First-principles data

Task: estimate the r²SCAN+rVV10 result for Sc(NH3)Cl3 in P-1, #2.
Answer: slope of Eg versus pressure -130 meV/GPa, computed hydrostatic deformation potential of the gap (dE_g/dlnV) 2.07 eV, computed hydrostatic deformation potential of the lowest direct gap (dE/d ln V) 2.03 eV and bulk modulus B 15.9 GPa

Task: estimate the r2SCAN result for BaAg3F6 in Cmmm, #65.
Answer: TN 15 K, magnetic transition temperature (MFA) 20 K, TCW -0.66 K, total magnon bandwidth W_mag 16 meV, maximum magnon velocity 5.7 km/s and minimum spin-wave velocity 2.8 km/s